Computed values

optB88-vdW//r2SCAN+rVV10 gives tetrakis(dimethylamido)hafnium adsorbed on a full inhibitor layer of butanethiol (bound by BuSH → C4H9S* + ½ H2; 5.6 per nm²) on bare Cu(110) slab (slab cell with a surface area of 1.08 nm²) (remark: not checked against measurements) a molecular adsorption energy (negative if bound) of -0.78 eV. r2SCAN+rVV10 predicts that tetrakis(dimethylamido)molybdenum adsorbed on bare Mo(110) slab (slab cell with a surface area of 1.12 nm²) (remark: the adsorbed molecule has a nearly broken bond) has a molecular adsorption energy (negative if bound) of -4.32 eV. rev-vdW-DF2//r2SCAN+rVV10 gives tetrakis(dimethylamido)hafnium adsorbed on a full inhibitor layer of acetic acid (bound by AcOH → C2H3O2* + H*; 3.2 per nm²), less one molecule per cell, on bare C54-TiSi2(001) (1.57 nm² cell) (remark: not checked against measurements; the slab has a lower form) a molecular adsorption energy (negative if bound) of -1.50 eV. rev-vdW-DF2//r2SCAN+rVV10 predicts that tetrakis(dimethylamido)hafnium adsorbed on a full inhibitor layer of acetylacetone (enol) (bound by Hacac + OH* → C5H7O2* + H2O; 3.1 per nm²), less one molecule per cell, on a-Ta2O5 with an OH site density of 4.7 sites/nm² (slab cell with a surface area of 1.27 nm²) (remark: not checked against measurements; one patch of a glass that a learned potential made; the slab has a lower form) has a molecular adsorption energy (negative if bound) of -0.58 eV. ωB97M-V//r2SCAN+rVV10 predicts that tricarbonyl(trimethylenemethane)ruthenium adsorbed on a full inhibitor layer of benzotriazole (bound by benzotriazole + OH* → C6H4N3* + H2O; 2.1 per nm²), less one molecule per cell, on a-SiO2 with an OH site density of 4.1 sites/nm² (slab cell with a surface area of 1.45 nm²) (remark: not checked against measurements; one patch of a glass that a learned potential made; the reference layer relaxed to a lower form; the slab has a lower form) has a molecular adsorption energy (negative if bound) of -0.80 eV. r2SCAN+rVV10 predicts that (cyclopentadienyl)tris(dimethylamido)hafnium adsorbed on a full inhibitor layer of pyrrole (bound by pyrrole → C4H4N* + ½ H2; 4.7 per nm²), less one molecule per cell, on bare W(110) slab (slab cell with a surface area of 1.48 nm²) (remark: not checked against measurements) has a molecular adsorption energy (negative if bound) of -1.19 eV. optB88-vdW//r2SCAN+rVV10 predicts that Mo(CO)6 adsorbed on bare cubic TaN(100), distorted (slab cell with a surface area of 1.54 nm²) (remark: not checked against measurements; a structure isn't fully relaxed; its electronic state is in doubt; the ideal slab's distortion is peculiar to this cell) has a molecular adsorption energy (negative if bound) of -3.02 eV. rev-vdW-DF2//r2SCAN+rVV10 gives bis(ethylcyclopentadienyl)ruthenium adsorbed on a full inhibitor layer of C6H6 (bound by C6H6 → C6H6*; 2.5 per nm²) on bare Ru(0001) (1.57 nm² cell) (remark: not checked against measurements) a molecular adsorption energy (negative if bound) of -0.70 eV. ωB97M-V//r2SCAN+rVV10 predicts that 1,3-diisopropylimidazol-2-ylidene adsorbed on amorphous Al2O3 with 7.2 OH per nm² (2.22 nm² cell) (remark: not checked against measurements; one patch of a glass that a learned potential made; the slab has a lower form) has a molecular adsorption energy (negative if bound) of -2.15 eV. r2SCAN+rVV10 gives tricarbonyl(trimethylenemethane)ruthenium adsorbed on a full inhibitor layer of aniline (bound by aniline + OH* → C6H6N* + H2O; 4.2 per nm²) on amorphous HfO2 with 6.7 OH per nm² (1.19 nm² cell) (remark: not checked against measurements; one patch of a glass that a learned potential made) a molecular adsorption energy (negative if bound) of -0.49 eV. rev-vdW-DF2//r2SCAN+rVV10 predicts that bis(ethylcyclopentadienyl)ruthenium adsorbed on a full inhibitor layer of HCOOH (bound by HCOOH → CHO2* + ½ H2; 5.6 per nm²) on bare TiN(100) surface (slab cell with a surface area of 1.78 nm²) (remark: not checked against measurements) has a molecular adsorption energy (negative if bound) of -0.71 eV. optB88-vdW//r2SCAN+rVV10 gives MoCl5 adsorbed on a full inhibitor layer of butylphosphonic acid (bound by BuPO3H2 + OH* → PC4H10O3* + H2O; 5.6 per nm²), less one molecule per cell, on Cu2O(100) surface bearing 5.6 bridging OH groups per nm², representing the native oxide of copper (slab cell with a surface area of 1.43 nm²) (remark: not checked against measurements; its electronic state is in doubt; the adsorbed precursor is ionized, so this holds only at about one per cell; the reference layer relaxed to a lower form) a molecular adsorption energy (negative if bound) of -1.27 eV. HSE06-D3(BJ)//r2SCAN+rVV10 predicts that Hf(NO3)4 adsorbed on a full inhibitor layer of acetylacetone (enol) (bound by Hacac + NH2* → C5H7O2* + NH3; 3.4 per nm²) on NH2/NH-terminated amorphous Si3N4 (4.3 NH2/nm², 4.3 NH/nm²) (slab cell with a surface area of 1.16 nm²) (remark: not checked against measurements; one patch of a glass that a learned potential made; the slab has a lower form) has a molecular adsorption energy (negative if bound) of -1.50 eV. ωB97M-V//r2SCAN+rVV10 predicts that HfCl4 adsorbed on hydroxylated monoclinic ZrO2(-111), with 4.5 bridging OH per nm² (1.33 nm² cell) (remark: not checked against measurements; includes a rearrangement of the surface) has a molecular adsorption energy (negative if bound) of -3.70 eV. HSE06-D3(BJ)//r2SCAN+rVV10 predicts that tetrakis(dimethylamido)hafnium adsorbed on a full inhibitor layer of acetic acid (bound by AcOH + OH* → C2H3O2* + H2O; 5.7 per nm²) on wurtzite CoO(0001) with 5.7 bridging OH per nm² (a model of native cobalt oxide) (slab cell with a surface area of 1.40 nm²) (remark: not checked against measurements) has a molecular adsorption energy (negative if bound) of -0.53 eV.